Simulation summary

crystal & case & theory & remark & energy of the highest occupied state of the initial slab, referenced to vacuum [eV] & vacuum-referenced lowest unoccupied eigenvalue of the slab prior to the step [eV] & E$_{HOMO}$ − E$_{vac}$ of the slab (after the step, any gaseous product desorbed) [eV] & E$_{LUMO}$ of the reacted slab (E$_{vac}$ = 0, any gas product removed) [eV] \\
\hline
(0001) face of alpha-quartz SiO$_2$ bearing 9.7 fluorine atoms per square nanometer & etch step (*O)2SiF2 + HF(g) + HF(g) → (*O)SiF3 + *OH + HF(g) (HF breaking the Si-O back bond, with a second HF as the proton's relay), supercell cross-section 1.44 nm² & r2SCAN+rVV10 & one edge is a state of the slab's back & -9.36 & -2.79 & -9.41 & -2.85 \\